Simulation summary

| compound | system | method | remark | result |
|---|---|---|---|---|
| hydroxylated anatase TiO2 (001) facet with 4.7 singly coordinated OH groups per nm² | C atom (bonded to 2 H, C and S) of intact adsorbed HexSH, coverage 0.78 per nm² | r2SCAN+rVV10 | the real surface's full reconstruction is left out | internuclear distance of the carbon-hydrogen bond 1.09 Å; C–C bond length 1.52 Å; internuclear distance of the carbon-sulfur bond 1.83 Å; vertical offset Δz from the highest non-H atom of the pre-adsorption surface 2.0 Å |
| bare Si(100) in the p(2×2) buckled-dimer reconstruction | C atom (bonded to H, 2 C and Pt; one of 2 alike) of intact adsorbed Pt(MeCp)Me3, coverage 0.85 per nm² | r2SCAN+rVV10 | partly dissociated, with a bond stretched by over 18%; at best metastable, as a reacted form is lower | internuclear distance of the carbon-hydrogen bond 1.09 Å; C-C bond length (min) 1.38 Å; length of the longest carbon–carbon bond 1.46 Å; internuclear distance of the carbon-platinum bond 2.41 Å; vertical offset Δz from the highest non-H atom of the pre-adsorption surface 3.4 Å |
| fluorinated monoclinic HfO2(-111), with 18.3 F per nm² | C atom (bonded to 3 H and C; one of 3 alike) of intact adsorbed dicobalt hexacarbonyl tert-butylacetylene, coverage 0.76 per nm² | r2SCAN+rVV10 | the surface is metastable, as it has a lower form; a bond of the surface opens | internuclear distance of the carbon-hydrogen bond 1.09 Å; C–C bond length 1.54 Å; vertical offset Δz from the highest non-H atom of the pre-adsorption surface 5.1 Å |
| clean Pt(111) surface | C atom (in CH3; bonded to 3 H, and to Pt of the surface) of the adsorbed product of the step SiMe3* → SiMe2* + Me* (earlier: SiMe3(NMe2) dissociates at its bond to NMe2), coverage 0.94 per nm² | r2SCAN+rVV10 | the program warned about the relaxation's electronic state; the product may have lower forms | internuclear distance of the carbon-hydrogen bond 1.09 Å; bond length between adsorbate C and surface Pt 2.05 Å; vertical offset Δz from the highest non-H atom of the pre-adsorption surface 2.3 Å |
| non-crystalline Al2O3 carrying 7.2 OH per nm² of surface | C atom (bonded to 3 H and C; 5.2 Å above the adsorbate-free surface's top heavy atom; one of 3 alike) of intact adsorbed Hf(NEtMe)4, coverage 0.45 per nm² | r2SCAN+rVV10 | one small patch, and a learned potential made the glass; the surface is metastable, as it has a lower form; at best metastable, as a reacted form is lower | internuclear distance of the carbon-hydrogen bond 1.09 Å; C–C bond length 1.53 Å |
| non-crystalline SiO2 carrying 4.1 OH per nm² of surface | C atom (in C4H10AlO; bonded to H, O and 2 C) of the adsorbed product of the step O-H* + AlMe2(OiPr) → O-AlMe(OiPr)* + CH4, coverage 0.69 per nm² | r2SCAN+rVV10 | one small patch, and a learned potential made the glass; the surface is metastable, as it has a lower form; the product may have lower forms | internuclear distance of the carbon-hydrogen bond 1.10 Å; internuclear distance of the carbon-oxygen bond 1.46 Å; C–C bond length 1.52 Å; vertical offset Δz from the highest non-H atom of the pre-adsorption surface 2.2 Å |